3C-SiC (F-43m) with Sn on 3.12% of the C sites (1.5×10²¹ cm⁻³), periodic array of neutral dopants, at the undoped r2SCAN lattice, no spin-orbit coupling by LAK on r2SCAN geometries (remark: not checked against measurements) -> energy of the lowest split conduction-band-edge level in the doped crystal relative to the undoped edge -0.402 eV, spectral weight of the lowest sublevel of the split CBM 31 %, dopant-induced shift of the second-lowest CBM sublevel 0.105 eV, unfolded spectral weight of the second-lowest component of the split conduction band minimum 65 %
4H-SiC (P63mc) with a substitutional B concentration of 3.0×10²¹/cm³ (6.25% of C lattice sites), ordered array of neutral impurities on quasi-cubic (k) sites, 4 nearest-neighbor Si, pure host's r2SCAN lattice, local symmetry 3m, spin-orbit coupling neglected by LAK on r2SCAN geometries (remark: not checked against measurements; another form is close in energy, and other methods may prefer it; its carriers are neither clearly free nor bound) -> doping-induced shift ΔE of the lowest sublevel of the split CB edge for minority-spin electrons 0.020 eV, spectral weight of the lowest minority-spin CBM-derived level 53 %, doping-induced shift of the second-lowest level of the split conduction band edge (minority spin) 0.319 eV, minority-spin spectral weight of the second-lowest level of the split conduction band edge 41 %
SiGe (F-43m) with Bi on 3.12% of the Si sites (7.3×10²⁰ cm⁻³), ordered alloy, periodic array of neutral dopants, at the undoped r2SCAN lattice, no spin-orbit coupling by r2SCAN (remark: not checked against measurements) -> energy of the lowest split conduction-band-edge level in the doped crystal relative to the undoped edge -0.077 eV, spectral weight of the lowest sublevel of the split CBM 87 %, dopant-induced shift of the second-lowest CBM sublevel 0.075 eV, unfolded spectral weight of the second-lowest component of the split conduction band minimum 8 %
F-43m InP with [C_In] = 1.2×10²¹ cm⁻³ (6.25% of In sites), periodic array of neutral dopants, at the undoped r2SCAN+rVV10 lattice, site symmetry 3m, no spin-orbit coupling by LAK on r2SCAN geometries (remark: not checked against measurements; another form is close in energy, and other methods may prefer it; the conduction band edge is ill-defined) -> doping-induced shift ΔE of the lowest sublevel of the split CB edge for minority-spin electrons -0.526 eV, spectral weight of the lowest minority-spin CBM-derived level 45 %, doping-induced shift of the second-lowest level of the split conduction band edge (minority spin) -0.145 eV, minority-spin spectral weight of the second-lowest level of the split conduction band edge 23 %, shift on doping of the third-lowest level into which the conduction band edge splits (minority spin) 1.009 eV, spectral weight of the third-lowest level into which the conduction band edge splits (minority spin) 19 %
In2O3 (Ia-3) with Sb on 6.25% of the In sites (1.9×10²¹ cm⁻³), periodic array of neutral dopants, site beside 6 O, at the undoped r2SCAN lattice, no spin-orbit coupling by LAK on r2SCAN geometries (remark: not checked against measurements; the conduction band edge is ill-defined) -> energy of the lowest split conduction-band-edge level in the doped crystal relative to the undoped edge -0.646 eV, spectral weight of the lowest sublevel of the split CBM 76 %, dopant-induced shift of the second-lowest CBM sublevel 1.461 eV, unfolded spectral weight of the second-lowest component of the split conduction band minimum 22 %
hexagonal ZnO (P63mc) in which Sn substitutes for 1.39% of the Zn (dopant concentration 5.9×10²⁰ cm⁻³), periodic dopants in charge state q = 0, undoped lattice parameters from r2SCAN, w/o SOC by LAK on r2SCAN geometries (remark: not checked against measurements; its carriers are neither clearly free nor bound; the conduction band edge is ill-defined) -> energy of the lowest split conduction-band-edge level in the doped crystal relative to the undoped edge -0.256 eV, spectral weight of the lowest sublevel of the split CBM 84 %, dopant-induced shift of the second-lowest CBM sublevel 0.901 eV, unfolded spectral weight of the second-lowest component of the split conduction band minimum 15 %
4H-SiC (P63mc) with a substitutional N concentration of 3.0×10²¹/cm³ (6.25% of Si lattice sites), ordered neutral k-site dopants, 4 C neighbors, undoped-host lattice (r2SCAN), site sym. m, w/o SOC by LAK on r2SCAN geometries (remark: not checked against measurements; another form is close in energy, and other methods may prefer it) -> doping-induced shift ΔE of the lowest sublevel of the split CB edge for minority-spin electrons -0.013 eV, spectral weight of the lowest minority-spin CBM-derived level 27 %, doping-induced shift of the second-lowest level of the split conduction band edge (minority spin) 0.119 eV, minority-spin spectral weight of the second-lowest level of the split conduction band edge 23 %, shift on doping of the third-lowest level into which the conduction band edge splits (minority spin) 0.244 eV, spectral weight of the third-lowest level into which the conduction band edge splits (minority spin) 28 %
F-43m GaAs with [Ge_Ga] = 1.4×10²¹ cm⁻³ (6.25% of Ga sites), periodic dopants in charge state q = 0, undoped lattice parameters from r2SCAN, w/o SOC by LAK on r2SCAN geometries (remark: not checked against measurements) -> energy of the lowest split conduction-band-edge level in the doped crystal relative to the undoped edge -0.300 eV, spectral weight of the lowest sublevel of the split CBM 82 %, dopant-induced shift of the second-lowest CBM sublevel 0.451 eV, unfolded spectral weight of the second-lowest component of the split conduction band minimum 16 %
Pb-doped Ge (Fd-3m, 6.8×10²⁰ cm⁻³, 1.56 at.% substitutional Pb), neutral dopants in a periodic supercell, undoped r2SCAN lattice parameters, without SOC, CBM taken at L by HSE06 on r2SCAN geometries (remark: not checked against measurements) -> energy of the lowest split conduction-band-edge level in the doped crystal relative to the undoped edge -0.065 eV, spectral weight of the lowest sublevel of the split CBM 7 %, dopant-induced shift of the second-lowest CBM sublevel -0.001 eV, unfolded spectral weight of the second-lowest component of the split conduction band minimum 74 %, doping-induced shift of the third-lowest sublevel of the split conduction band edge 0.062 eV, spectral weight of the third-lowest level into which the conduction band edge splits 17 %
Ga-doped 4H-SiC (P6₃mc, 1.56% of C sites substituted, 7.6×10²⁰ cm⁻³), ordered neutral h-site dopants, 4 Si neighbors, undoped-host lattice (r2SCAN), site sym. 3m, w/o SOC by TASK on r2SCAN geometries (remark: not checked against measurements; another form is close in energy, and other methods may prefer it) -> doping-induced shift ΔE of the lowest sublevel of the split CB edge for minority-spin electrons -0.098 eV, spectral weight of the lowest minority-spin CBM-derived level 30 %, doping-induced shift of the second-lowest level of the split conduction band edge (minority spin) 0.049 eV, minority-spin spectral weight of the second-lowest level of the split conduction band edge 66 %
3C-SiC:P (F-43m, 1.56% of C sites, [P] = 7.6×10²⁰ cm⁻³), periodic dopants in charge state q = 0, undoped lattice parameters from r2SCAN, w/o SOC by r2SCAN (remark: not checked against measurements) -> energy of the lowest split conduction-band-edge level in the doped crystal relative to the undoped edge -0.177 eV, spectral weight of the lowest sublevel of the split CBM 33 %, dopant-induced shift of the second-lowest CBM sublevel -0.006 eV, unfolded spectral weight of the second-lowest component of the split conduction band minimum 67 %
InGaZnO4 (space group R3m) doped with 1.4×10²¹ cm⁻³ Nb on 11.1% of the In sites, layered Ga/Zn ordering, periodically repeated neutral impurities of Cs symmetry, r2SCAN lattice of the pure host crystal, spin-orbit coupling not included by LAK on r2SCAN geometries (remark: not checked against measurements; another form is close in energy, and other methods may prefer it) -> energy shift upon doping of the lowest majority-spin level of the split conduction band minimum 0.010 eV, percentage spectral weight in the lowest-lying majority-spin level of the split conduction band bottom 82 %, energy shift upon doping of the second-lowest majority-spin level of the split conduction band minimum 0.378 eV, spectral weight of the second-lowest level into which the conduction band edge splits (majority spin) 16 %
F-43m InAs with [O_As] = 1.1×10²¹ cm⁻³ (6.25% of As sites), periodically arranged neutral impurities, cell dimensions from r2SCAN+rVV10 for the undoped crystal, no spin-orbit interaction by TASK on r2SCAN geometries (remark: not checked against measurements; its carriers are neither clearly free nor bound; the conduction band edge is ill-defined) -> energy of the lowest split conduction-band-edge level in the doped crystal relative to the undoped edge -0.904 eV, spectral weight of the lowest sublevel of the split CBM 70 %, dopant-induced shift of the second-lowest CBM sublevel 1.519 eV, unfolded spectral weight of the second-lowest component of the split conduction band minimum 26 %
4H-SiC (P63mc) with a substitutional P concentration of 1.0×10²¹/cm³ (2.08% of C lattice sites), ordered neutral h-site dopants, 4 Si neighbors, undoped-host lattice (r2SCAN), site sym. 3m, w/o SOC by HSE06 on r2SCAN geometries (remark: not checked against measurements; another form is close in energy, and other methods may prefer it) -> energy of the lowest split conduction-band-edge level in the doped crystal relative to the undoped edge -0.323 eV, spectral weight of the lowest sublevel of the split CBM 27 %, dopant-induced shift of the second-lowest CBM sublevel -0.045 eV, unfolded spectral weight of the second-lowest component of the split conduction band minimum 73 %
Te-doped Si (Fd-3m, 2.3×10²⁰ cm⁻³, 0.463 at.% substitutional Te), periodic dopants in charge state q = 0, undoped lattice parameters from r2SCAN, w/o SOC by LAK on r2SCAN geometries (remark: not checked against measurements; its carriers are neither clearly free nor bound; the conduction band edge is ill-defined) -> energy shift upon doping of the lowest majority-spin level of the split conduction band minimum -0.153 eV, percentage spectral weight in the lowest-lying majority-spin level of the split conduction band bottom 33 %, energy shift upon doping of the second-lowest majority-spin level of the split conduction band minimum -0.052 eV, spectral weight of the second-lowest level into which the conduction band edge splits (majority spin) 48 %, shift on doping of the third-lowest level into which the conduction band edge splits (majority spin) 0.200 eV, spectral weight of the third-lowest level into which the conduction band edge splits (majority spin) 17 %
Ge (Fd-3m) with Tl on 0.781% of the Ge sites (3.4×10²⁰ cm⁻³), periodic array of neutral dopants, at the undoped r2SCAN lattice, no spin-orbit coupling, conduction band edge taken at L by TASK on r2SCAN geometries (remark: not checked against measurements) -> energy of the lowest split conduction-band-edge level in the doped crystal relative to the undoped edge 0.016 eV, spectral weight of the lowest sublevel of the split CBM 74 %, dopant-induced shift of the second-lowest CBM sublevel 0.067 eV, unfolded spectral weight of the second-lowest component of the split conduction band minimum 21 %
4H-SiC (P63mc) with a substitutional Bi concentration of 1.3×10²¹/cm³ (2.78% of C lattice sites), ordered neutral h-site dopants, 4 Si neighbors, undoped-host lattice (r2SCAN), site sym. 3m, w/o SOC by TASK on r2SCAN geometries (remark: not checked against measurements; another form is close in energy, and other methods may prefer it) -> energy shift upon doping of the lowest majority-spin level of the split conduction band minimum -0.469 eV, percentage spectral weight in the lowest-lying majority-spin level of the split conduction band bottom 55 %, energy shift upon doping of the second-lowest majority-spin level of the split conduction band minimum 0.011 eV, spectral weight of the second-lowest level into which the conduction band edge splits (majority spin) 31 %, shift on doping of the third-lowest level into which the conduction band edge splits (majority spin) 1.039 eV, spectral weight of the third-lowest level into which the conduction band edge splits (majority spin) 7 %
carbon-doped GaAs (F-43m) with a dopant concentration of 3.4×10²⁰ atoms/cm³ (1.56% of the arsenic replaced), periodic dopants in charge state q = 0, undoped lattice parameters from r2SCAN, w/o SOC by LAK on r2SCAN geometries (remark: not checked against measurements) -> energy of the lowest split conduction-band-edge level in the doped crystal relative to the undoped edge -0.088 eV, spectral weight of the lowest sublevel of the split CBM 85 %, dopant-induced shift of the second-lowest CBM sublevel 0.226 eV, unfolded spectral weight of the second-lowest component of the split conduction band minimum 11 %
Bi-doped Ge (Fd-3m, 3.4×10²⁰ cm⁻³, 0.781 at.% substitutional Bi), neutral dopants in a periodic supercell, undoped r2SCAN lattice parameters, without SOC, CBM taken at L by TASK on r2SCAN geometries (remark: not checked against measurements) -> energy of the lowest split conduction-band-edge level in the doped crystal relative to the undoped edge -0.194 eV, spectral weight of the lowest sublevel of the split CBM 16 %, dopant-induced shift of the second-lowest CBM sublevel -0.021 eV, unfolded spectral weight of the second-lowest component of the split conduction band minimum 74 %
2H-MoSe2 (P63/mmc) with N on 6.25% of the Se sites (2.0×10²¹ cm⁻³), bulk layered crystal, periodic array of neutral dopants, at the undoped r2SCAN+rVV10 lattice, no spin-orbit coupling by r2SCAN on r2SCAN+rVV10 geometries (remark: not checked against measurements; its carriers are neither clearly free nor bound) -> energy of the lowest split conduction-band-edge level in the doped crystal relative to the undoped edge 0.086 eV, spectral weight of the lowest sublevel of the split CBM 45 %, dopant-induced shift of the second-lowest CBM sublevel 0.221 eV, unfolded spectral weight of the second-lowest component of the split conduction band minimum 17 %, doping-induced shift of the third-lowest sublevel of the split conduction band edge 0.355 eV, spectral weight of the third-lowest level into which the conduction band edge splits 15 %
Si3Ge (P-4m2) with a substitutional Te concentration of 7.5×10²⁰/cm³ (6.25% of Ge lattice sites), ordered alloy supercell, periodic charge-neutral doping, pristine r2SCAN lattice constants, SOC not included by TASK on r2SCAN geometries (remark: not checked against measurements) -> energy of the lowest split conduction-band-edge level in the doped crystal relative to the undoped edge -0.389 eV, spectral weight of the lowest sublevel of the split CBM 82 %, dopant-induced shift of the second-lowest CBM sublevel 0.286 eV, unfolded spectral weight of the second-lowest component of the split conduction band minimum 14 %